Simulation summary

L12 Ni3Al, substitutional platinum on the nickel site (Pt_Ni), 1-in-24 replacement by DFT-HSE06 (remark: doubtful) => substitution energy -0.81 eV
SrNiF6 (R-3m), (11-20) surface plane, slab thickness = 7.1 Å by DFT-HSE06 => computed direct gap Eg,dir 4.232 eV
Y2SnC (P6_3/mmc), (11-20) surface plane, slab thickness = 9.0 Å by DFT (LDA) => DOS within ~0.2 eV of EF 0.480 states/eV per atom
Sc2ZrO (Cmmm) by DFT-HSE06 => DOS within ~0.4 eV of EF 0.633 states/eV per atom, isotropic shear modulus μ (Hill approximation) 65.99 GPa, polycrystalline Young's modulus (Hill) 163.2 GPa, polycrystalline Poisson's ratio ν (Hill average) 0.236, aggregate compressional wave velocity VP 6.427 km/s, polycrystalline shear wave velocity 3.776 km/s
MgLaPd2Ga (I-4m2), substitutional lead on the gallium site (Pb_Ga), 1-in-5 replacement by r2SCAN+rVV10 => substitution energy 0.54 eV
Mg4Rh7As6 (Im-3m), substitutional zinc on the magnesium site (Zn_Mg), 1-in-8 replacement by HISS => DOS within ~0.4 eV of EF 0.237 states/eV per atom
LaIrO4 (P2_1/c), (001) surface plane, slab thickness = 7.4 Å by BLYP => computed E_gap 0.00 eV
ScW (P4/nmm) by SOGGA => DOS within ~0.2 eV of EF 0.844 states/eV per atom, mean magnitude of the group velocity on the Fermi surface 3.148 10⁵ m/s
Sc3FeC4 (Immm), (100) surface plane, slab thickness = 5.0 Å by DFT-PBEsol => DOS within ~0.2 eV of EF 0.752 states/eV per atom, spin polarization near the Fermi level -28.91 %, maximum atom-resolved spin moment 1.653 μ_B
ordered Ba0.25Sr0.75O (Cmmm), substitutional lead on the barium site (Pb_Ba), 1-in-4 replacement by GW (G₀W₀@PBE) => computed widest band gap in the vicinity of the Fermi level 3.732 eV, computed energy gap between occupied and unoccupied states 3.732 eV
Ta3Mo2 (I4/mmm) by DFT (LDA) => DOS within ~0.4 eV of EF 0.901 states/eV per atom
Ta2TiO6 (P4_2/mnm), neutral vacant titanium site (Va_Ti), vs. pure elements, 36 atoms/cell by DFT-HSE06 (remark: doubtful: it includes the strain energy of another functional's geometry) => defect formation energy 1.09 eV